[ωB97X-D3(BJ)] gaseous HfF4(PMe3), name: tetrafluoro(trimethylphosphine)hafnium: zero point energy (ZPE) = 3.346 eV
[ωB97X-D3(BJ)] gaseous BCl(OiPr)⁻, singlet, in loosely held pieces, anion of: chloro(isopropoxo)boron: zero point energy (ZPE) = 2.747 eV
[ωB97X-D3(BJ)] gaseous ZrCl2Br, name: bromodichlorozirconium: zero point energy (ZPE) = 0.083 eV
[ωB97X-D3(BJ)] gaseous AlH3(NHMe2), name: (dimethylamine)trihydridoaluminium: zero point energy (ZPE) = 3.182 eV
[ωB97X-D3(BJ)] gaseous BH2(AsH3)⁻, singlet, rearranged, anion of: (arsine)dihydridoboron: zero point energy (ZPE) = 1.188 eV, lowest harmonic vibrational frequency = 195 cm^-1, harmonic wavenumber of the highest-frequency mode = 2385 cm^-1
[ωB97X-D3(BJ)] gaseous Nb(NtBu)(OH)3⁺, doublet, cation of: (tert-butylimido)trihydroxoniobium: zero point energy (ZPE) = 4.466 eV
[ωB97X-D3(BJ)] gaseous SiEt2Cl, name: chlorodiethylsilicon: zero point energy (ZPE) = 3.645 eV
[ωB97X-D3(BJ)] gaseous Ta(NEt)I3⁺, doublet, cation of: (ethylimido)triiodotantalum: zero point energy (ZPE) = 1.937 eV
[ωB97X-D3(BJ)] gaseous HfO(OH)2⁺, doublet, cation of: dihydroxooxohafnium: zero point energy (ZPE) = 0.766 eV, lowest harmonic vibrational frequency = 115 cm^-1, harmonic wavenumber of the highest-frequency mode = 3911 cm^-1
[ωB97X-D3(BJ)] gaseous HfMeF, name: fluoro(methyl)hafnium: zero point energy (ZPE) = 0.949 eV, lowest harmonic vibrational frequency = 104 cm^-1, harmonic wavenumber of the highest-frequency mode = 3149 cm^-1
[ωB97X-D3(BJ)] gaseous Sn(O)Me⁺, singlet, rearranged, cation of: methyloxotin: zero point energy (ZPE) = 1.127 eV, lowest harmonic vibrational frequency = 101 cm^-1, harmonic wavenumber of the highest-frequency mode = 3185 cm^-1
[ωB97X-D3(BJ)] gaseous Rh(CNMe), name: (methyl isocyanide)rhodium: zero point energy (ZPE) = 1.281 eV, lowest harmonic vibrational frequency = 104 cm^-1, harmonic wavenumber of the highest-frequency mode = 3148 cm^-1
[ωB97X-D3(BJ)] gaseous AlF3(PMe3), name: trifluoro(trimethylphosphine)aluminium: zero point energy (ZPE) = 3.357 eV
[ωB97X-D3(BJ)] gaseous SnO2⁺, doublet, cation of: tin dioxide: zero point energy (ZPE) = 0.116 eV
[ωB97X-D3(BJ)] gaseous MgClBr⁺, doublet, cation of: bromochloromagnesium: zero point energy (ZPE) = 0.059 eV
[ωB97X-D3(BJ)] gaseous ScH2(OH)⁺, doublet, rearranged, cation of: dihydrido(hydroxo)scandium: zero point energy (ZPE) = 0.728 eV, lowest harmonic vibrational frequency = 185 cm^-1, harmonic wavenumber of the highest-frequency mode = 4017 cm^-1